Computed values

the reaction Si2H6* → 2 SiH3* on Si-terminated NbSi2(10-12) precovered with 5.2 I per nm² (1.53 nm² cell) was studied in harmonic transition-state theory on r2SCAN+rVV10//rev-vdW-DF2 (remark: the same calculation in rev-vdW-DF2 missed its lab check on clean surfaces' barriers; the layer rearranges into a higher form than its reference, and a lower one may exist; an adsorbed state may be short-lived; no saddle, and the path may rise further), where its log10 of the reverse rate constant in s⁻¹ at 300 °C, per site at unit coverages equals -11.2.

V_O near the a-Al₂O₃/bixbyite-In₂O₃(001) interface (0.1 Å into the amorphous Al2O3 from interface 1) was studied in DFT (r2SCAN) (remark: one site in one model; a metastable level in HSE06; includes a wider rearrangement of the stack; the same calculation in HSE06 missed its lab check), where its thermodynamic charge transition level ε(+1/0) above the valence-band maximum of bixbyite In₂O₃ equals 1.47 eV.

Within RPBE, intergranular diffusion of Ga along the Σ5 (310)[001] symmetrical tilt boundary in fcc Cu (remark: the same calculation in r2SCAN missed its lab check) is found to have a migration barrier of the Ga_Cu–V_Cu complex in the [001] direction of 0.56 eV, a migration barrier of the Ga_Cu–V_Cu complex in the [1-30] direction of 0.68 eV, an Em^[001] (Ga interstitial/interstitialcy) of 0.40 eV and an Em^[1-30] (Ga interstitial/interstitialcy) of 0.61 eV.

The step running along [0-11] that results from misorientation towards (100) on the (211) surface of wolfram [Im-3m] (unreconstructed, one layer high, from the vicinal (411) surface with terraces 4.6 Å wide, for the W atom with 7 neighbours within 3.28 Å) was studied in DFT (PBEsol), where its atomic shift from the bulk-truncated position perpendicular to the vicinal plane (positive toward the vacuum) equals -0.20 Å, its average relative bond-length change Δd/d_bulk equals -3.2 % and its occupied d-band center relative to the Fermi level equals -2.13 eV.

Within DFT (r2SCAN), Mg_Al in ordered In₀.₅Al₀.₅P [P-4m2] is found to have a QTAIM charge of the Mg atom with the defect in the 0 charge state of 1.62 e and a QTAIM charge of the Mg atom with the defect in the -1 charge state of 1.62 e.

Within binary-encounter-Bethe (BEB) theory on G0W0 levels//ωB97X-D3(BJ), gaseous i-C3F7I (name: heptafluoro-2-iodopropane) (remark: not checked against measurements) is found to have a total EI cross section (12 eV) of 0.370 Å², a total EI cross section (15 eV) of 1.37 Å², a total EI cross section (20 eV) of 3.70 Å², a total EI cross section (30 eV) of 8.70 Å², a total EI cross section (50 eV) of 14.0 Å² and a total EI cross section (70 eV) of 16.0 Å².

Within LAK on r2SCAN geometries, an In atom (bonded to 6 O; 2.71 Å from the defect) at interstitial H (charge -1; as a hydroxyl; nearest metals Ga at 2.4 Å, In at 2.7 Å, Ga at 2.8 Å, Ga at 3.0 Å and Ga at 3.0 Å) in non-crystalline In–Ga–Zn oxide with [In]:[Ga]:[Zn] = 3:2:1 (remark: such values missed their lab check, which had only other elements; a learned potential made the glass; metals trap two of the electrons, and in HSE06 such forms are almost never as stable as charge +1) is found to have a ¹¹⁵In nuclear quadrupole coupling constant (C_Q) of -232 MHz.

aqueous Si–N hydrolysis of the SiF₃-NHSiH₃ cluster model of SiN_x with water as the attacking species (no further explicit waters, etchant at 1 mol/L, associative path) was studied in ωB97M-V/SMD//B3LYP-D4 (remark: this method missed its lab check; ωB97M-V's Si-N barriers are far below those from measured etch rates), where its electronic part (gas phase) of the Gibbs activation barrier at 25 °C equals 82.9 kJ/mol, its ΔΔG‡_solv (continuum model, 25 °C) equals -5.2 kJ/mol, its contribution of the zero-point energy change to the free energy of activation at 25 °C equals 0.7 kJ/mol, its thermal enthalpy contribution to ΔG‡ at 25 °C equals -4.0 kJ/mol and its entropy term (-TΔS) of the free energy barrier at 25 °C equals 30.8 kJ/mol.

Nb_Mo in molybdenum monophosphide [P-6m2] (rich limits set by the pure elements or spontaneous vacancies, ignoring other compounds) was studied in optB86b-vdW on r2SCAN geometries (remark: not checked against measurements), where its solution energy of Nb under Mo-rich conditions, relative to bulk Nb equals -0.59 eV and its solution energy of Nb under P-rich conditions, relative to bulk Nb equals -1.97 eV.

Fe on Hf's site in HfSiO4 [I41/amd] (charge -1, spin 5/2, about D2d symmetry, nucleus: O with 1 Si at 1.63 Å and 2 Hf at 2.12 to 2.27 Å, 4.49 Å from the atom with the most spin, mean of 4 alike) was studied in PBEsol on HSE06 geometries, where its a_iso(¹⁷O) equals -0.54 MHz, its ¹⁷O anisotropic hfi parameter (A∥ − a)/2 equals -0.29 MHz, its ¹⁷O CQ equals -2.64 MHz and its Voronoi spin population of the atom equals 0.007 electrons.

Within transition-state theory on HSE06-D3(BJ)//r2SCAN+rVV10, the reaction O-GaEt2* + O3 → O-GaEt(OOOEt)* (oxidant's insertion; following O-H* + GaEt3 → O-GaEt2* + C2H6; the grafted Ga is bonded to one O and one OH of the surface) on α-cristobalite SiO2(101) with 4.9 single silanols per nm² (1.63 nm² cell) (remark: not checked against measurements; a barrierless path may exist; a higher saddle may lie on the way; one determinant describes ozone poorly; the saddle covers only a later part of the step) is found to have a log10 k (s⁻¹) for barrier crossing from the initial state of the path, 100 °C of 11.2, a log10 k (s⁻¹) for barrier crossing from the initial state of the path, 200 °C of 11.3, a log10 k (s⁻¹) for barrier crossing from the initial state of the path, 300 °C of 11.4 and a log10 k (s⁻¹) for barrier crossing from the initial state of the path, 400 °C of 11.5.

Within r2SCAN+rVV10, a top Cu atom (originally bonded to 3 O) carrying 2 Cl and 1 NH3 (the surface has 2 H on its O atoms) on bare CuO(111) (1.39 nm² cell) (remark: a state may be metastable; r2SCAN+rVV10 distorts this crystal's cell) is found to have a Cu Bader charge of 0.71 e, a total Bader charge on the ligands of -1.03 e, an outward shift of the Cu atom of 2.14 Å and a number of unbroken bonds between the Cu atom and the surface of 0.

CH₄ adsorbed on Ru(10-15) with a precoverage of 7.4 CH₃ nm⁻² (1.35 nm² cell) was studied in rev-vdW-DF2, where its length of the C–H bond in the adsorbed state equals 1.10 Å.

Within r2SCAN+rVV10 with PBEsol's Born charges and ε∞, (Gd + Ta)-doped rutile TiO₂ (16-f.u. cell, Ti sites substituted with 1 Gd and 1 Ta) (lowest arrangement found, stress-free, space group Cm, the ideal rutile cell's axes a ≤ b, single domain at 0 K and fixed strain) (remark: this method missed its lab check; the rutile cell can't hold a distortion that may lower it; functionals disagree on how polar it is; the cell is polar, so this may be a frozen ferroelectric's response; undoped rutile TiO2 comes out much too soft) is found to have a dielectric constant along b between fields of ±1 MV/cm of 223, an induced polarization along b at 1 MV/cm (stiffer sense) of 18.69 μC cm⁻², a b-axis energy storage density (ESD) at 1 MV/cm in the stiffer sense of 8.27 J/cm³, an induced polarization along b at 1 MV/cm for the field polarity with the larger response of 20.71 μC cm⁻² and a b-axis energy storage density (ESD) at 1 MV/cm in the softer sense of 8.71 J/cm³.

a CuInP₂S₆-type monolayer of CuSbP₂Se₆ (relaxed from a polar start, dipole pointing up) was studied in DFT-LDA (remark: not checked against measurements; another form is lower than the polar one), where its VB edge position relative to E_vac on the upper side equals -5.359 eV and its energy of the conduction band bottom with the top-side vacuum level set to zero equals -4.324 eV.

Within HSE06 ΔSCF on r2SCAN+rVV10 geometries, an N atom (bonded to 2 C and Sn, and to Ga of the surface) of intact adsorbed Sn(NMe2)4 on clean GaAs(110) (coverage 0.74 per nm²) (remark: not checked against measurements; partly dissociated, with a bond stretched by over 18%) is found to have a N 1s core-electron binding energy shift (ΔCEBE) relative to N attached to 2 C and one Sn in gaseous Sn(N(CH3)2)4 of 0.34 eV.